First-principles data

CsPt2In in I-42d, no. 122 was studied in r²SCAN, where its density equals 8.90 g/cm³, its energy above competing phases equals 604 meV/atom and its cohesive energy equals 3.43 eV/atom. Within r2SCAN+U+rVV10, MnUO4 (manganese uranate) in Imma, no. 74 is found to have a density of 7.73 g/cm³ and an energy above competing phases of -28 meV/atom. Experiment gives MnUO4 (Imma) a density of 7.38 g/cm³ (directly measured, about 2% below X-ray density). Within r²SCAN, Y2NbReN6 in R3, no. 146 is found to have a density of 7.22 g/cm³ and a cohesive energy of 6.21 eV/atom. KAlTe2 in C2/c, no. 15 was studied in r²SCAN, where its density equals 3.58 g/cm³ and its cohesive energy equals 3.19 eV/atom.